Simulation summary

We ran PW91 on tetragonal tungsten trioxide (P4/nmm, #129) (+2.25% uniaxial strain along [001]) (remark: without LO-TO splitting) and found that its highest optical phonon frequency at Γ is 1015 cm-1.